DFT results

Within PBEsol, Hf2Mo2CN3 in No. 187 (+3% strain along the [11-20] axis, no transverse cell relaxation) is found to have a density of states N(E) averaged over approximately EF ± 0.2 eV of 0.505 states/eV per atom, an E_strained − E_unstrained of 13.32 meV/atom and a uniaxial stress σ (positive in tension) of 12.74 GPa. Within LDA, NaYAsBr in R3m (at 6 GPa) is found to have a volume change of -12.28 %. Within PBE+D3(BJ), TaMo3S5Te3 in No. 6 (ε_[100] = +0.8%, uniaxial) is found to have an atomic volume of 20.1 Å³/atom. A two-dimensional structure of SnPbSSe (both in-plane lattice constants changed by +0.75%) was studied in LDA, where its mh* (harmonic average over directions) equals 0.204 m0, its E_strained − E_unstrained equals 1.111 meV/atom and its average in-plane stress (tensile positive) equals 0.518 N/m. Within PBE+U, Rb2NiF5 in No. 63 is found to have an atomic volume of 18.2 Å³/atom. Within MACE-MPA-0 (machine-learned potential), MoReTe4 in No. 164 (remark: doubtful: it includes the strain energy of another functional's geometry) is found to have a heat of formation of -0.04 eV/atom. Within SevenNet-l3i5 (machine-learned potential), TaVSe2 in No. 166 (remark: doubtful: it relaxed to a cell whose proportions differ from the given one's by over 8%) is found to have an arithmetic mean of the Voigt and Reuss shear moduli of 48.63 GPa, an isotropic Young's modulus in the Voigt–Reuss–Hill (VRH) scheme of 124.0 GPa, an elastic stiffness coefficient c11 of 148.5 GPa, an elastic stiffness coefficient c12 of 49.29 GPa, an elastic stiffness coefficient c13 of 56.48 GPa and an elastic stiffness coefficient c33 of 218.3 GPa. Within PBEsol, B2 CuZr (remark: doubtful) is found to have a net magnetic moment μ of 0.11 Bohr magnetons per atom.